First-principles data

We ran LAK on r2SCAN geometries on an O atom (bonded to 2 In and 2 Ga; 3.73 Å from the defect) at an O vacancy (charge 0; the missing O was bonded to 4 In; nearest metals In at 1.9 Å, In at 2.1 Å, In at 2.2 Å, Ga at 3.3 Å and In at 3.6 Å) in amorphous oxide of In and Ga in the atomic ratio 1:2 (remark: such values missed their lab check; a learned potential made the glass) and found that its ¹⁷O quadrupolar coupling constant C_Q is 3.06 MHz.
When the electron-induced cleavage of a free AlCl₃(AsH₃) molecule into neutral AlCl₃, the AsH₃⁺ fragment ion and 2 outgoing electrons is calculated with CCSD(T)//ωB97X-D3(BJ) (remark: not checked against measurements), the 0 K thermochemical threshold energy is 10.30 eV.
When the reaction NiCp(NO)(g) + 4 SiH2I2(g) → NiSi2(s) + CpH(g) + 2 SiI4(g) + 7/2 H2(g) + NO(g) is calculated with r2SCAN+rVV10//rev-vdW-DF2 (remark: this method missed its lab check, putting depositions too far uphill), the reaction energy (electronic) is -0.50 eV, the ΔG_rxn (200 °C, each gas at 1 bar) is -1.65 eV, the ΔG_rxn (300 °C, each gas at 1 bar) is -1.87 eV and the ΔG_rxn (400 °C, each gas at 1 bar) is -2.10 eV.
We ran LDA on r2SCAN geometries on 1/2[11̄1](110) slip in RhAl (Pm3̄m) (εzz = −3% (z ∥ plane normal), enthalpy at the corresponding fixed σzz) (remark: not checked against measurements; the energy rises all the way to the end) and found that its unstable stacking-fault energy, relaxed only along the normal is 1686 mJ/m².
We ran CCSD(T) with measured sublimation enthalpies and rev-vdW-DF2's formation energy of the solid on the reaction IrH(PF3)4(g) + Al(C2H5)3(g) → IrAl(s) + 4 PF3(g) + 3 C2H4(g) + 2 H2(g) and found that its enthalpy of reaction at 298 K is 3.01 eV.
When monoclinic (P21/c) HfO2 with Al on 12.5% of the cation sites and compensating vacancies on 3.12% of the O sites (stress-free, one quasi-random Hf28Al4O62 cell) is calculated with DFT-r2SCAN, the mean static dielectric constant at fixed strain is 17.9, the lowest principal static dielectric constant at constant strain is 14.6, the intermediate principal value of the clamped static dielectric tensor is 19.4 and the largest principal static dielectric constant at fixed strain is 19.7.
We ran DFT-r2SCAN on O vacancy in the vicinity of the a-In₃GaZn₂O₈/a-Al₂O₃ interface (interface 2, depth 4.2 Å into a-In₃GaZn₂O₈, 3 indium neighbors) (remark: one site in one model; shallow levels aren't counted; the defect moves or rebonds away from this site; a lower structure may be missing) and found that its thermodynamically stable charge state for all Fermi levels in the gap of amorphous In₃GaZn₂O₈ is 2 e.
We ran ωB97M-V//r2SCAN+rVV10 on the reaction F* + HfCp(NMe2)3 → NMe2* + Hf(C5H5)F(NMe2)2 (HfCp(NMe2)3 = (cyclopentadienyl)tris(dimethylamido)hafnium) on F/NH-terminated amorphous Si₃N₄ (4.3 F nm⁻², 4.3 NH nm⁻²) (1.16 nm² of surface per supercell) (remark: not checked against measurements; its edge-sharing tetrahedra may be unusually reactive; one patch of a glass that a learned potential made; the product isn't quite the equation's; the slab has a lower form) and found that its overall reaction energy, separated reactants to separated products is -0.69 eV.
When the reaction B2H6(g) → BH3* + BH3(g) (dissociative adsorption; one BH3 stays on the Si rest atom) at an adatom and the nearest rest atom (bare Si and bare Si) on clean Si(111)-2x2, adatom model (slab model with a 1.54 nm² lateral cell) is calculated with RPBE//r2SCAN+rVV10 (remark: not checked against measurements), the energy of adsorption before reaction, with negative values for bound states is 0.17 eV and the reaction energy ΔE, separated reactants → separated products is 0.71 eV.
When the aqueous equilibrium [SiF4(OH)]⁻ + HF ⇌ [SiF5(H2O)]⁻ is calculated with ωB97M-V/SMD//B3LYP-D4 with no outer waters (remark: not checked against measurements, and ωB97M-V/SMD's mean absolute error on binding constants is 8.1 log units), the log K value for the reaction at 25 °C is 4.4 and the standard-state reaction Gibbs free energy (25 °C) is -25.3 kJ/mol.
We ran rev-vdW-DF2 on self-adsorbed atomic Rh on Rh(211) (slab area 1.07 × 10⁻¹⁴ cm² per cell) (remark: not checked against measurements; lies above a mixture of thinner and denser layers in rev-vdW-DF2) and found that its E_form per adsorbate (mean, 3.7 nm⁻², μ_Rh = bulk Rh) is 0.12 eV, its E_form per adsorbate (mean, 7.5 nm⁻², μ_Rh = bulk Rh) is 0.08 eV, its E_form per adsorbate (mean, 9.4 nm⁻², μ_Rh = bulk Rh) is 0.06 eV, its E_form per adsorbate (mean, 13.1 nm⁻², μ_Rh = bulk Rh) is 0.05 eV and its E_form per adsorbate (mean, 15.0 nm⁻², μ_Rh = bulk Rh) is 0.04 eV.
When the CFCFO + O⁺ + 2e⁻ channel in the electron ionization of gas-phase (COF)₂ (parent molecule: oxalyl fluoride) is calculated with PBE0-D3(BJ)//ωB97X-D3(BJ) (remark: a ground state's spin is unsure), the 0 K thermochemical threshold energy is 21.61 eV.
When the conversion of W(C₆H₆)₂(g) + 2 SiCl₄(g) + 4 H₂(g) into WSi₂(s) + 2 C₆H₆(g) + 8 HCl(g) is calculated with optB88-vdW//rev-vdW-DF2 (remark: this method missed its lab check, putting depositions too far uphill), the reaction energy (electronic) is 2.95 eV, the ΔG_rxn (200 °C, each gas at 1 bar) is 0.67 eV, the ΔG_rxn (300 °C, each gas at 1 bar) is 0.19 eV and the ΔG_rxn (400 °C, each gas at 1 bar) is -0.29 eV.
When an N dangling bond (backed by two Si) near the interface of nitrided SiO2 on Si0.75Ge0.25(110) strained to Si (0.3 Å into the amorphous SiO2 from interface 2, total charge +1, reaction: N-H + H on an anion → bare N + H2) is calculated with DFT-r2SCAN (remark: one path at one site in one model; only H's modes are counted; not checked against measurements), the ZPE correction to Ea,fwd with ordinary hydrogen (protium) is -0.362 eV, the ZPE correction to the forward barrier (D) is -0.256 eV, the ΔZPE of the reverse barrier with hydrogen is -0.089 eV, the ΔZPE of the reverse barrier with deuterium is -0.063 eV, the change in reaction energy due to zero-point energy, for hydrogen is -0.273 eV and the zero-point energy contribution to ΔE of reaction, with deuterium is -0.193 eV.
When low-density a-InGaZnO₄ (4.75 g/cm³) with interstitial H (no. of sampled sites that can trap electrons: 32, Fermi level position: CBM) is calculated with DFT-HSE06 (remark: a learned potential made the glass), the proportion of sites with equilibrium charge state +1 is 91 % and the proportion of sites with equilibrium charge state -1 is 9 %.
We ran scalar-relativistic r2SCAN on a neutral Rb atom interacting with a neutral Tc atom in vacuum (lowest state found, V(r)/(Z_1Z_2e²/4πε_0r)) (remark: not checked against measurements; r2SCAN's free Tc atom has a configuration that isn't the lowest in CCSD(T)) and found that its V(r)/[Z₁Z₂e²/(4πε₀r)] at a separation of 2.8 Å is -6.59e-05.